Computed values

With HSE06 at r2SCAN's lattice, we obtain for the P_N-As_N complex in hexagonal gallium(III) nitride (charge state +1, C1 symmetry) a mean P–Ga distance (defect P to 4 Ga neighbours) of 2.237 Å.